When AgPdSrAs2 (#129) is calculated with r2SCAN, the mean Bader charge (Sr) is 1.45 e, the mean Bader charge (Pd) is -0.43 e, the mean Bader charge (Ag) is -0.03 e and the mean Bader charge (As) is -0.50 e.
We ran r2SCAN+rVV10 on TlCsI2Br6 (#2) and found that its mean Bader charge (Cs) is 0.86 e, its mean Bader charge (Tl) is 1.13 e, its mean Bader charge (I) is 0.18 e and its mean Bader charge (Br) is -0.39 e.
We ran r2SCAN on InZn2Sr4 (#166) and found that its mean Bader charge (Sr) is 1.17 e, its mean Bader charge (Zn) is -1.57 e and its mean Bader charge (In) is -1.55 e.
When PuUK2O6 (#225) is calculated with r2SCAN+U, the mean Bader charge (K) is 0.86 e, the mean Bader charge (U) is 3.01 e, the mean Bader charge (Pu) is 2.49 e and the mean Bader charge (O) is -1.20 e.
When Tl6SI4 (#128) is calculated with r2SCAN+rVV10, the mean Bader charge (Tl) is 0.55 e, the mean Bader charge (S) is -1.00 e and the mean Bader charge (I) is -0.58 e.
When AlAg3Pd4 (#139) is calculated with r2SCAN, the mean Bader charge (Pd) is -0.48 e, the mean Bader charge (Ag) is 0.06 e and the mean Bader charge (Al) is 1.72 e.
We ran r2SCAN on Ba2PmSbO6 (Fm-3m) and found that its mean Bader charge (Ba) is 1.59 e, its mean Bader charge (Pm) is 2.17 e, its mean Bader charge (Sb) is 3.05 e and its mean Bader charge (O) is -1.40 e.
When CrAgO4 (#12) is calculated with r2SCAN+rVV10, the mean Bader charge (Ag) is 1.16 e, the mean Bader charge (Cr) is 2.16 e and the mean Bader charge (O) is -0.83 e.
When PdNi2As (#63) is calculated with r2SCAN, the mean Bader charge (Ni) is 0.13 e, the mean Bader charge (Pd) is -0.13 e and the mean Bader charge (As) is -0.12 e.
When LaIr2Zn2B (P4/mmm) is calculated with r2SCAN, the mean Bader charge (La) is 1.58 e, the mean Bader charge (Ir) is -0.75 e, the mean Bader charge (Zn) is 0.01 e and the mean Bader charge (B) is -0.11 e.
We ran r2SCAN on Pt6HfMg5 (#65) and found that its mean Bader charge (Mg) is 1.62 e, its mean Bader charge (Hf) is 1.87 e and its mean Bader charge (Pt) is -1.66 e.
When AlCuNi6 (#123) is calculated with r2SCAN, the mean Bader charge (Ni) is -0.35 e, the mean Bader charge (Cu) is 0.04 e and the mean Bader charge (Al) is 2.08 e.
When PuK2Se3 (#12) is calculated with r2SCAN+rVV10, the mean Bader charge (K) is 0.80 e, the mean Bader charge (Pu) is 1.85 e and the mean Bader charge (Se) is -1.15 e.
We ran r2SCAN on Al3CuCo2 (#123) and found that its mean Bader charge (Co) is -2.16 e, its mean Bader charge (Cu) is -1.32 e and its mean Bader charge (Al) is 1.88 e.
We ran r2SCAN+rVV10 on C16H10O4 (#14) and found that its mean Bader charge (C) is 0.22 e, its mean Bader charge (H) is 0.10 e and its mean Bader charge (O) is -1.14 e.
We ran r2SCAN on Ga3Pd3Sc (#148) and found that its mean Bader charge (Sc) is 1.61 e, its mean Bader charge (Pd) is -0.81 e and its mean Bader charge (Ga) is 0.27 e.
When PdIrCa (#74) is calculated with r2SCAN, the mean Bader charge (Ca) is 1.38 e, the mean Bader charge (Ir) is -0.82 e and the mean Bader charge (Pd) is -0.56 e.
When brianite (Na2CaMgP2O8) is calculated with r2SCAN, the mean Bader charge (Na) is 0.89 e, the mean Bader charge (Ca) is 1.66 e, the mean Bader charge (Mg) is 1.78 e, the mean Bader charge (P) is 3.87 e and the mean Bader charge (O) is -1.62 e.
When AlCo8Fe4Si3 (#166) is calculated with r2SCAN, the mean Bader charge (Fe) is 0.41 e, the mean Bader charge (Co) is -0.48 e, the mean Bader charge (Al) is 1.95 e and the mean Bader charge (Si) is 0.08 e.
When Ga2Ag4Mg3 (#12) is calculated with r2SCAN, the mean Bader charge (Mg) is 1.57 e, the mean Bader charge (Ag) is -1.07 e and the mean Bader charge (Ga) is -0.21 e.
When C8H16Cl2N2OPtS (#2) is calculated with r2SCAN+rVV10, the mean Bader charge (N) is -1.34 e, the mean Bader charge (H) is 0.06 e, the mean Bader charge (Pt) is 0.64 e, the mean Bader charge (C) is 0.26 e, the mean Bader charge (O) is -1.34 e and the mean Bader charge (S) is 1.43 e.
When Zr4Sn (Imma) is calculated with r2SCAN, the mean Bader charge (Zr) is 0.38 e and the mean Bader charge (Sn) is -1.51 e.
We ran r2SCAN on GaZn2Ti5 (#139) and found that its mean Bader charge (Ti) is 0.72 e, its mean Bader charge (Zn) is -0.99 e and its mean Bader charge (Ga) is -1.60 e.
We ran r2SCAN on Ni6Sc12Te (#204) and found that its mean Bader charge (Sc) is 1.23 e, its mean Bader charge (Ni) is -2.02 e and its mean Bader charge (Te) is -1.81 e.
We ran r2SCAN on ZnMg3Sr4 (#123) and found that its mean Bader charge (Sr) is 1.15 e, its mean Bader charge (Mg) is -1.07 e and its mean Bader charge (Zn) is -1.42 e.
When In4As3Se (#121) is calculated with r2SCAN+rVV10, the mean Bader charge (In) is 0.81 e, the mean Bader charge (As) is -0.80 e and the mean Bader charge (Se) is -0.85 e.
When InSrRbCl6 (#163) is calculated with r2SCAN+rVV10, the mean Bader charge (Rb) is 0.88 e, the mean Bader charge (Sr) is 1.64 e, the mean Bader charge (In) is 1.76 e and the mean Bader charge (Cl) is -0.71 e.
We ran r2SCAN on NiAl4 (C2/c) and found that its mean Bader charge (Ni) is -3.71 e and its mean Bader charge (Al) is 0.93 e.
We ran r2SCAN on Sr5Si3H (#140) and found that its mean Bader charge (Sr) is 1.32 e, its mean Bader charge (Si) is -1.93 e and its mean Bader charge (H) is -0.81 e.
When CuTl2Br4 (#123) is calculated with r2SCAN+U+rVV10, the mean Bader charge (Tl) is 0.70 e, the mean Bader charge (Cu) is 0.76 e and the mean Bader charge (Br) is -0.54 e.
We ran r2SCAN on Rb5IO6 (C2/m) and found that its mean Bader charge (Rb) is 0.84 e, its mean Bader charge (I) is 3.51 e and its mean Bader charge (O) is -1.29 e.
When Bi3In2Au4 (#12) is calculated with r2SCAN+rVV10, the mean Bader charge (Au) is -0.63 e, the mean Bader charge (In) is 0.65 e and the mean Bader charge (Bi) is 0.40 e.